AlIn2Zr3 (110) surface in P4/mmm, thickness t = 6.5 Å
functional: r²SCAN+SOC
remark: doubtful: it includes the strain energy of another functional's geometry
surface energy: 1.44 J/m²

wolframite-type GaTaO4 in P2/c, (010) surface, 5.6 Å film
functional: SOGGA
remark: doubtful: it includes the strain energy of another functional's geometry
surface energy: 0.74 J/m²

CaCoF4 in I41/a, (001) surface, 10.9 Å film
functional: HSE06
mean nearest-neighbour (NN) spacing: 1.996 Å
slab thickness between the outermost nuclei: 10.18 Å
minimum distance between any two atoms: 1.918 Å

GaAgPd2 (110) surface in P4/mmm, thickness t = 8.2 Å
functional: LDA
remark: doubtful: it includes the strain energy of another functional's geometry
surface energy: 1.58 J/m²

In3Ga2As2Sb3 in R3m
functional: LDA
remark: doubtful: it includes the strain energy of another functional's geometry
E_f: -0.14 eV/atom

PdSc (010) surface in Cmcm, thickness t = 9.8 Å
functional: r²SCAN+D3(BJ)-ATM
mean density of states in a window of roughly ±0.2 eV centred on EF: 0.684 states/eV per atom

CrBaO4 in Cmcm
functional: PBEsol
G_Hill: 15.38 GPa
aggregate Young's modulus Y (VRH): 41.36 GPa
VRH Poisson's ratio: 0.345
longitudinal sound velocity vl (polycrystalline): 4.028 km/s
polycrystalline shear wave velocity: 1.959 km/s

Nb8AsP7 in Amm2, neutral Nb interstitial, 32-atom cell, from the pure elements
functional: MACE-MPA-0 (machine-learned potential)
remark: doubtful
E_form: 5.14 eV

Au in Fm-3m, Ag substituting for Au, 12.5% Ag
functional: r2SCAN
lattice constant a: 4.120 Å
⟨d⟩ from the doped site to its 12 NNs: 2.913 Å
change in average atomic volume: -0.279 %

Hg2Cd3STe4 (11-20) surface in R3m, thickness t = 9.0 Å
functional: Stillinger-Weber (force field)
surface energy: 0.53 J/m²

Ta4WMo3 in Pmmm, neutral Ta vacancy (next to 4 Mo and 4 W), 32-atom cell, from the pure elements
functional: r2SCAN
E_form: 4.95 eV

WVNbTa in F-43m
functional: LDA
remark: doubtful: it includes the strain energy of another functional's geometry
E_f: 0.01 eV/atom

CuCo4Sc5 in P4/mmm
functional: r2SCAN
calculated bandgap: 0.00 eV

ordered Sc1.5Al0.5N in P6_3/mmc, As-for-N substitution (As_N), 1 out of 16
functional: HSE06
energy of substitution: 4.11 eV

Zr6FeSi2 in P31m, neutral Zr vacancy (14-fold site), 27-atom cell
functional: HSE06
mean density of states in a window of roughly ±0.4 eV centred on EF: 0.732 states/eV per atom

Al11Co in P-3m1, Pt-for-Co substitution (Pt_Co), 1 out of 4
functional: MS-PBEl
remark: doubtful
total spin magnetic moment of the cell: 2.219 μB